Calculated properties

| compound | symmetry | case | functional | remark | density of states within about 0.2 eV of the Fermi level [states/eV per atom] |
|---|---|---|---|---|---|
| Sc2VC2 | C2/c | (010) surface, 4.8 Å film | DFT-PBEsol | - | 0.919 |
| NiSrAs₂ | Cmcm, #63 | - | r2SCAN-L | doubtful | 0.343 |
| Ti₂C | Pnma, #62 | (100) facet, 14.9 Å film | DFT-HSE06 | - | 0.538 |
| BaCuGa2 | Cmcm | - | WC | - | 0.474 |